First-principles data

1. CsAc2CuTeSe3 in Cmcm: r²SCAN+rVV10 formation energy from the elements -1.7 eV per atom
2. KTa3O8 in Cmcm: DFT (r2SCAN) formation energy from the elements -3.0 eV per atom
3. Si₈BC₆N in Pmn2₁, orthorhombic: DFT (r2SCAN) formation energy from the elements -0.3 eV per atom
4. Li2PbO2 in P-1: HSEsol formation energy from the elements -1.5 eV per atom
5. Ta₄Sb₇Se₁₇ in P3, trigonal: r²SCAN+D4 formation energy from the elements -0.5 eV per atom
6. ZrCoP in P6̄2m, hexagonal: DFT (r2SCAN) formation energy from the elements -1.0 eV per atom
7. W₃Te₂Se₄ in Cmcm, orthorhombic: r²SCAN+rVV10 formation energy from the elements -0.4 eV per atom
8. CaLu₂O₄ in Fd3̄m, cubic: DFT (r2SCAN) formation energy from the elements -3.6 eV per atom
9. γ-Fe2SiO4 in Fd-3m: r²SCAN+U formation energy from the elements -2.2 eV per atom; vs expt.: formation enthalpy -350 kcal/mol (spinel, 298 K)
10. CoNiGa₂ in Fm3̄m, cubic: DFT (r2SCAN) formation energy from the elements -0.3 eV per atom
11. AgCu₉Be₅Si₅Te₂₀ in I4̄, tetragonal: r²SCAN+rVV10 formation energy from the elements -0.2 eV per atom
12. In₂Te₅(I) in Cc, monoclinic: r²SCAN+rVV10 formation energy from the elements -0.3 eV per atom; vs expt.: In2Te5 (phase not stated): formation enthalpy -191.7 kJ/mol
13. Co3Ni2Pt in P-1: DFT (r2SCAN) formation energy from the elements 0.0 eV per atom
14. Mo₃Ge in P4/nmm, tetragonal: DFT (r2SCAN) formation energy from the elements 0.0 eV per atom; vs expt.: Mo3Ge (Pm-3n): formation enthalpy -21 kJ/mol
15. GaAsO4 in I-4: DFT (r2SCAN) formation energy from the elements -1.6 eV per atom; vs expt.: GaAsO4 (P3121): formation enthalpy -240.6 kcal/mol (298 K)
16. Hf₂N₂Te in C2/c, monoclinic: DFT (r2SCAN) formation energy from the elements -1.7 eV per atom